{"compound": "N2H4 adsorbed on fluorinated anatase TiO2(101), with 5.2 terminal F and 5.2 bridging F per nm²", "system": "coverage 0.86 per nm², intact", "method": "ωB97M-V//r2SCAN+rVV10", "remark": "not checked against measurements", "adsorbate binding energy E_b (more negative = stronger binding) [eV]": -0.86}
{"compound": "F atom adsorbed on Ru(0001) at a CN precoverage of 3.9 nm⁻²", "system": "A = 1.02 nm²", "method": "RPBE//rev-vdW-DF2", "remark": "the same calculation in rev-vdW-DF2 missed its lab check on clean surfaces", "adsorption energy ΔE_ads (exothermic negative) [eV]": -3.49, "E_ads − E_ads(clean surface), positive if weaker [eV]": 0.25}
{"compound": "HCOOH on I-precovered Mo(321) (5.4 I/nm²)", "system": "A = 1.11 nm²", "method": "optB88-vdW//rev-vdW-DF2", "remark": "the same calculation in rev-vdW-DF2 missed its lab check on clean surfaces; the layer rearranges into a higher form than its reference, and a lower one may exist", "adsorption energy ΔE_ads (exothermic negative) [eV]": -0.50, "E_ads − E_ads(clean surface), positive if weaker [eV]": 1.26}
{"compound": "NiCp(NO) adsorbed on Al/Ni-terminated NiAl(110) precovered with 6.4 CH3 per nm²", "system": "A = 0.94 nm²", "method": "r2SCAN+rVV10//rev-vdW-DF2", "remark": "the same calculation in rev-vdW-DF2 missed its lab check on clean surfaces", "adsorption energy ΔE_ads (exothermic negative) [eV]": -1.94, "E_ads − E_ads(clean surface), positive if weaker [eV]": 0.57}